First-principles data

r2SCAN predicts that In4NAs3 [Amm2, #38] has an average volume per atom of 24.8 Å^3/atom.
SevenNet-0 (machine-learned potential) gives MgInBr2Cl [P4/mmm, #123] an average volume per atom of 28.6 Å^3/atom.
SCAN+rVV10 predicts that ordered Mg0.75Zn0.25O [Cmmm, #65] (-1% biaxial strain in the (001) plane) has an average volume per atom of 9.1 Å^3/atom.
r2SCAN+D3(BJ) predicts that Y2B2O4SeS [Cm, #8] has an average volume per atom of 18.7 Å^3/atom.